Simulation summary

compound  space group  theory  near-Fermi-level density of states (DOS, window half-width ≈ 0.2 eV) [states/eV per atom]
W4Rh  R-3m, rhombohedral  rMGGAC  1.123